{"formula": "PtSe2", "sg": "P-3m1", "case": "(0001) face, 1T, slab thickness 21.2 Å, relaxed in 1×1, interplanar spacing at the cut 2.70 Å, Se outermost on both surfaces", "xc": "r²SCAN+rVV10", "WF [eV]": 4.87}
{"formula": "Pt", "sg": "Fm-3m", "case": "(5 -1 1) surface, unreconstructed, vicinal to (100)", "xc": "LDA on rescaled PBEsol geometries", "remark": "not checked against measurements", "WF [eV]": 5.93}
{"formula": "Ru", "sg": "P63/mmc", "case": "(0001) cleavage through a layer of interstitial H, 1 H per 3 primitive in-plane unit cells (planar density 5.26 × 10¹⁴ cm⁻²), electrically neutral cell, cleaved between layers initially 2.13 Å apart, H on the relaxed fracture surface", "xc": "r2SCAN", "WF (of the face with H) [eV]": 5.11}
{"formula": "Ir", "sg": "Fm-3m", "case": "(5 3 -1) face, off-cut from (110), not reconstructed", "xc": "RPBE on rescaled PBEsol geometries", "remark": "not checked against measurements", "WF [eV]": 4.87}